{"compound": "PdNiLa₄N₄", "space_group": "#65", "method": "PBEsol", "mean density of states in a window of roughly ±0.2 eV centred on E_F [states/eV per atom]": 0.215}
{"compound": "PdPtGe₂Si₂", "space_group": "#166", "method": "r²SCAN-L", "mean density of states in a window of roughly ±0.2 eV centred on E_F [states/eV per atom]": 0.353}
{"compound": "AgCaS₂", "space_group": "#123", "method": "r²SCAN-L", "mean density of states in a window of roughly ±0.2 eV centred on E_F [states/eV per atom]": 0.364, "average v_F [10⁵ m/s]": 5.970}
{"compound": "SnInPd₃Ni₃", "space_group": "#6", "system": "+2% biaxial (010) strain at constant perpendicular cell length", "method": "PBEsol", "mean density of states in a window of roughly ±0.2 eV centred on E_F [states/eV per atom]": 0.796, "strain energy per atom [meV per atom]": 12.71, "mean in-plane normal stress in the tension-positive convention [GPa]": 6.920}